First-principles data

crystal	symmetry	system	method	remark	result
β-AlF$_{3}$	-	O$_\text{F}$, site 4c at 0 0.03 0.25	r²SCAN with HSE06 band edges	-	emission width at 300 K (electron capture at charge 0) 0.93 eV
BeP$_{2}$	C2/c	v$_\text{Be}$, site 8f at 0.08 0.19 0.08, in the growth that favours it most	r²SCAN with HSE06 band edges	further charges may be stable	formation energy with Fermi level at valence band top (charge -1) 2.62 eV; formation energy with Fermi level at valence band top (charge -2) 4.09 eV
KNaNdTaO$_{5}$	P4/nmm	Ti$_\text{Ta}$	HSE06	4f levels left out	transition level above valence band (+1/-1) 1.15 eV; transition level below conduction band (+1/-1) 3.82 eV
SrAu$_{2}$S$_{2}$	I4$_{1}$/amd	Au$_\text{Sr}$	DD-RSH-CAM	-	transition level above valence band (+1/-1) 0.92 eV; transition level below conduction band (+1/-1) 2.04 eV
Nb$_{3}$SeI$_{3}$Br$_{4}$	P3m1	-	r²SCAN+rVV10	-	layer thickness between outermost nuclei 3.56 Å; layer strain when freed 0.0 %; layer spacing in the crystal 6.59 Å; shortest contact between layers 3.72 Å
ordered Ge$_{0.5}$Si$_{0.5}$O$_{2}$	P3$_{1}$21	(0001) facet, top layer O, then Ge, from the bulk band edges	r2SCAN	-	ionization energy 10.39 eV
Mg$_{2}$Ge$_{0.886}$Si$_{0.114}$	Fm$\bar{3}$m	randomly mixed alloy	r2SCAN	-	formation energy -0.34 eV per atom
AgZnVO$_{4}$	I$\bar{4}$	Ag$_\text{Zn}$	r²SCAN with HSE06 band edges	further charges may be stable	transition level above valence band (0/-1) 1.54 eV; transition level below conduction band (0/-1) 2.22 eV
Ag2GeO3	P212121	(010) surface, ending in O over O and AgGe	r2SCAN	-	outer atoms move out from slab middle (O) -0.03 Å
MgGeTeO6	P-31c	Ge on Te's site, in equilibrium with the phases into which the crystal would decompose	r²SCAN with HSE06 band edges	further charges may be stable	formation energy with Fermi level in mid gap 2.85 eV
Yb(NO$_{3}$)$_{3}$	P2$_{1}$/c	-	r²SCAN+rVV10	-	layer electron affinity 7.70 eV; layer thickness between outermost nuclei 9.50 Å; layer spacing in the crystal 10.82 Å; shortest contact between layers 2.89 Å
BaAgSeF	P4/nmm	v$_\text{Se}$, in the growth that favours it most	r²SCAN with HSE06 band edges	-	formation energy with Fermi level at valence band top (charge +2) 0.41 eV; formation energy with Fermi level at valence band top (charge +1) 1.07 eV; formation energy with Fermi level at valence band top (charge 0) 1.75 eV; formation energy with Fermi level at valence band top (charge -1) 4.32 eV; formation energy with Fermi level at valence band top (charge -2) 6.85 eV